RbNaMgO2 (space group C2/c), (001)-plane biaxial strain: +1.5%
functional: r2SCAN+D3(BJ)
static dielectric constant κ: 10.8

La3YS6 (space group P3m1)
functional: r2SCAN
static dielectric constant κ: 19.1

BiSbGeO5 (space group Cm), ε_[001] = +1.6%, uniaxial
functional: PBEsol
static dielectric constant κ: 36.8

FrYSe2 (space group R-3m)
functional: r2SCAN
static dielectric constant κ: 12.1

Al5Sb3Te3 (space group Pmm2)
functional: PBEsol
remark: doubtful
static dielectric constant κ: 12.0

MgPtO3 (space group Cmcm)
functional: PBEsol
static dielectric constant κ: 20.1

Ba2BiSbO6 (space group R-3), at 2 GPa
functional: r2SCAN
static dielectric constant κ: 28.0

rhombohedral KNbO3 (space group R3m)
functional: r2SCAN
static dielectric constant κ: 33.4
observed: KNbO3 (perovskite, Amm2): static permittivity 700 (298 K)

SrMg4S2O3 (space group Cm)
functional: PBEsol
static dielectric constant κ: 10.2

CdAl4As4S (space group R3m), (10-10)-plane biaxial strain: +1%
functional: PBEsol
remark: doubtful
static dielectric constant κ: 11.5

MgCdH2O2F2 (space group Pm)
functional: PBEsol
static dielectric constant κ: 7.6

Mg3BN3 (space group P63/m)
functional: PBEsol
static dielectric constant κ: 12.3

KRbMg2Sb2 (space group P4mm)
functional: r2SCAN
static dielectric constant κ: 11.0

Rb2ZrCl2Br4 (space group C2/m), fixed Rb2TiCl2Br4 cell
functional: r2SCAN
static dielectric constant κ: 8.1

La2YTl3S3TeSe2 (space group P1)
functional: PBEsol
static dielectric constant κ: 22.0

BaMg2S3 (space group P-3m1)
functional: PBEsol
static dielectric constant κ: 17.7

Ag4Zn2Si2Se3S5 (space group P1)
functional: r2SCAN
static dielectric constant κ: 9.1

Zn2Si2As3P (space group C2)
functional: r2SCAN
static dielectric constant κ: 12.3

K4Li4SeSTe2 (space group I4mm)
functional: PBEsol
static dielectric constant κ: 9.1

InAl5N4As2 (space group R3), +2.4% biaxial strain in the (0001) plane, other dimensions held
functional: PBEsol
static dielectric constant κ: 14.5

delafossite YCuO2 (space group R-3m), +2% uniaxial strain along [11-20], other dimensions held
functional: PBEsol
static dielectric constant κ: 11.6

GeSi3C4 (space group P-4m2), +3% uniaxial strain along [001], other dimensions held
functional: r2SCAN
static dielectric constant κ: 10.2

CsRbLi2Te2 (space group P4mm), fixed CsRbLi2Se2 cell
functional: PBEsol
static dielectric constant κ: 7.4

two-layer pseudowollastonite (CaSiO3), +2% biaxial strain in (001), no Poisson relaxation
functional: r2SCAN
static dielectric constant κ: 10.3
observed: unstrained CaSiO3 (α, C2/c): static permittivity 6.82 (ceramic, microwave frequency)

BeZn2CdS4 (space group P-42m)
functional: r2SCAN
static dielectric constant κ: 8.7

GaAlBN3 (space group Imm2)
functional: PBEsol
static dielectric constant κ: 11.9

Sn2TaNbO7 (space group Cm)
functional: PBEsol
static dielectric constant κ: 40.8

HgMoO4 (space group C2/c), (100)-plane biaxial strain: +1.2%
functional: PBEsol
static dielectric constant κ: 12.5

ordered Mg0.5Zn0.5Te (space group P-4m2), (001)-plane biaxial strain: -0.75%
functional: r2SCAN
static dielectric constant κ: 8.8

MgCdSeTe (space group R3m)
functional: PBEsol
remark: doubtful
static dielectric constant κ: 9.4

KTlS5 (space group Cm), fixed RbTlS5 cell
functional: PBEsol
static dielectric constant κ: 10.7

KRbAl2Te4 (space group P2/m)
functional: PBEsol
static dielectric constant κ: 12.8